First-principles data

[Au(C₂H₃O₂)(OH)(H₂O)₂]+ in water, square planar, singlet, ligand bound by 1 carboxyl O; ligand, in any protonation state: acetate
functional: ωB97M-V/SMD//B3LYP-D4 with no outer waters
Au partial atomic charge (IAO): 1.50 e
IAO group charge of OAc: -0.44 e
net IAO charge on coordinated hydroxide: -0.45 e
average H2O ligand charge (IAO): 0.19 e
max q_IAO(H): 0.468 e